## ordered Sn$_{0.5}$Si$_{0.5}$(100) (space group Pmma, orthorhombic), 6.4 Å film, hydrogen-capped
DFT (LDA) results
ionization energy: 4.1 eV

## Ag(001) (space group Fm$\bar{3}$m, cubic), 4.1 Å film
DFT-PBE results
density of states within about 0.2 eV of the Fermi level: 0.317 states/eV per atom

## GaIn$_2$P$_2$As(010) (space group Imm2, orthorhombic), 4.2 Å film
PBE+D3(BJ) results
electron affinity: 3.9 eV

## Nb$_6$AsP$_5$ (space group C2, monoclinic), point defect As$_{\mathrm{P}}$ (q = 0) (site 2 of 3), 36-atom cell, from the pure elements
MACE-MPA-0 (machine-learned potential) results
formation energy: 0.7 eV

## BiSbAsPO$_8$ (space group Pm, monoclinic)
r2SCAN+D4 results
volume: 14 Å³ per atom

## CuRbTe (space group P4/nmm, tetragonal), point defect Zn$_{\mathrm{Cu}}$, under +1% of biaxial strain in the (001) plane, 12.5% Zn
DFT-PBE results
lattice constant a: 4.769 Å
lattice constant c: 8.079 Å
mean distance from the doped site to its 4 nearest neighbours: 2.797 Å
change in volume per atom: 0.182 %

## ordered Si$_{0.5}$Ge$_{2.5}$N$_4$ (space group Pm, monoclinic), point defect Cu$_{\mathrm{i}}$ (q = 0), 28-atom cell
DFT (r2SCAN) results
largest shift of a host atom: 0.399 Å

## orthorhombic ZnSiN2 (space group Pna21), (010) surface, 12.5 Å film
DFT-PBEsol results
mean distance to the nearest neighbour: 1.786 Å
distance between the film's outermost nuclei: 11.37 Å
shortest distance between two atoms: 1.652 Å

## RuNi (space group P4/mmm), (110) surface, 16.5 Å film
DFT-PBE results
density of states within about 0.2 eV of the Fermi level: 1.535 states/eV per atom

## AlInScN$_3$ (space group P3m1, trigonal), point defect V$_{\mathrm{In}}$ (q = 0), 24-atom cell, from the pure elements
MACE-MPA-0 (machine-learned potential) results
formation energy: 2.2 eV

## chalcopyrite ZnGeAs2 (space group I-42d), (110) surface, 4.1 Å film
DFT-PBE results
surface energy: 0.5 J/m²

## ordered Si$_{0.25}$Ge$_{0.75}$O$_2$ (space group C2, monoclinic)
DFT-PBE results
formation energy: -1.9 eV per atom

## Mg2SiO4 (space group P-3m1)
DFT-PBE results
theoretical widest gap near the Fermi level: 4.791 eV
theoretical gap between filled and empty levels: 4.791 eV
expt.: Mg2SiO4 (forsterite, Pnma): band gap 8.8 eV

## RuPtGeSi (space group P21), (100) surface, 9.6 Å film
DFT-PBE results
work function: 4.6 eV

## Ga2Al2Sb3As (space group Fmm2)
PET-MAD-S 1.6 (machine-learned potential) results
shear modulus (Hill average): 30.59 GPa
Young's modulus (Hill average): 77.15 GPa
highest zone-centre vibration of the computed cell: 339.7 cm⁻¹
energy of mixing from GaAlSb2 and GaAlAs2 in the P-4m2 structure: 14.52 meV/atom

## CaMgHf2P4 (space group P4/mmm), Au substituting for Mg, 1 in 8
DFT-PBE results
density of states within about 0.4 eV of the Fermi level: 0.244 states/eV per atom